WNi4Ag3 (#139) / r²SCAN+rVV10 / formation enthalpy 0.31 eV per atom
Ti2CoSb (#11) / PET-OMat-S (machine-learned potential) / formation enthalpy -0.40 eV per atom
ScSb3S3Te3 (#6) / r²SCAN+D3(BJ) / formation enthalpy -0.61 eV per atom
Ta2W4C3N3 (#156) / r2SCAN / formation enthalpy -0.48 eV per atom
W2Mo2Se3Te5 (#156) / MACE-MPA-0 (machine-learned potential) (remark: doubtful: it includes the strain energy of another functional's geometry) / formation enthalpy -0.33 eV per atom
TaPbC2 (#156) / r²SCAN+rVV10 / formation enthalpy 0.80 eV per atom
Pb3CdTe4 (Amm2) / SevenNet-0 (machine-learned potential) (remark: doubtful: it includes the strain energy of another functional's geometry) / formation enthalpy -0.34 eV per atom
ScAuSn (#189) / r2SCAN / formation enthalpy -0.67 eV per atom
ZnSiCl6 (#148) / r2SCAN / formation enthalpy -1.11 eV per atom
Ta3PdNi2 (P4/mmm) / PBEsol / formation enthalpy -0.23 eV per atom
LaAg3Sb2 (#164) / PBEsol / formation enthalpy -0.44 eV per atom
eta-AuSn4 (#68) / MS-PBEl / formation enthalpy -0.12 eV per atom [experiment: AuSn4 (phase not stated): formation enthalpy -9.25 kcal/mol (298.15 K)]
BaSrSi4 (#10) / OFR2 (remark: doubtful: it includes the strain energy of another functional's geometry) / formation enthalpy -0.42 eV per atom
Ti3Ta3C4 (#156) / HSE06 / formation enthalpy -0.68 eV per atom
MoSn3S7Te (#156) / rev-vdW-DF2 / formation enthalpy -0.42 eV per atom
Fe2N (Pbcn) / PBEsol (remark: doubtful) / formation enthalpy -0.20 eV per atom [experiment: formation enthalpy -0.9 kcal/mol (ζ orthorhombic)]
Ti8Fe3Ag (P4/mmm) / LDA / formation enthalpy -0.28 eV per atom
LuGe3 (#63) / HSE06 / formation enthalpy -0.40 eV per atom
Cs3RhF6 (#225) / TM (remark: doubtful: it includes the strain energy of another functional's geometry) / formation enthalpy -2.46 eV per atom
La2Ni3MnPb4 (#115) / HSE06 (remark: not the ground state) / formation enthalpy -0.35 eV per atom
Sc3Pd2Al4 (#174) / r2SCAN / formation enthalpy -0.79 eV per atom
Nb4Ni (#69) / RPA@r²SCAN / formation enthalpy -0.03 eV per atom
YMn2PbSi (#107) / rMS-RPBEl (remark: not the ground state; doubtful: it includes the strain energy of another functional's geometry) / formation enthalpy -0.24 eV per atom
Ba3As2Sb (#189) / PET-OMat-S+D3(BJ) (machine-learned potential) / formation enthalpy -0.98 eV per atom
TaCo5 (#189) / r2SCAN / formation enthalpy 0.04 eV per atom
Ti2MoTe6 (#12) / HSE06 (remark: doubtful: it includes the strain energy of another functional's geometry) / formation enthalpy -0.60 eV per atom
BaLaAgS3 (#63) / LAK (remark: doubtful: it includes the strain energy of another functional's geometry) / formation enthalpy -1.96 eV per atom
Mo2NbSe2Te4 (#156) / SCAN+rVV10 (remark: doubtful: it includes the strain energy of another functional's geometry) / formation enthalpy -0.48 eV per atom
Ba2MnSeO6 (#123) / PBEsol (remark: not the ground state) / formation enthalpy -1.96 eV per atom
CsRbSn2O3 (#166) / HSE06 / formation enthalpy -1.43 eV per atom
CoNi2Ga3 (#123) / SevenNet-0 (machine-learned potential) / formation enthalpy -0.35 eV per atom
CaMnWO6 (#149) / PBEsol / formation enthalpy -2.37 eV per atom